DFT results

Calculations on delafossite CuO₂Sc [No. 166] (at 1.5 GPa) with DFT (LDA) yield a me* of 0.66 m_e.
Calculations on Rb₂K₃Cl₅ (rubidium potassium chloride) [No. 12] (+2.4% biaxial strain in the (010) plane, other dimensions held) with WC yield a me* of 0.39 m_e.
With DFT-PBEsol, we obtain for a 2D slab of BiSbSe₃ a me* of 0.11 m_e.
Calculations on La₂ScAlO₆ (lanthanum scandium aluminum oxide) [No. 123] with DFT-PBE yield a me* of 0.63 m_e.
Calculations on beta-magnesium chloride (+1.5% biaxial strain in the (0001) plane, other dimensions held) with r2SCAN+D3(BJ) yield a me* of 0.38 m_e.
With DFT (LDA), we obtain for Li2GeO3 [Cmc21] a me* of 0.52 m_e.
Calculations on YSc₂InN₄ (yttrium scandium indium nitride) [No. 139] (+2.25% shear strain between [110] and [001]) with r2SCAN+rVV10 yield a me* of 0.35 m_e.
Calculations on Ge₃N₈Si₃ [No. 146] (-4.5% biaxial strain in the (0001) plane, other dimensions held) with DFT-PBEsol (remark: doubtful) yield a me* of 1.09 m_e.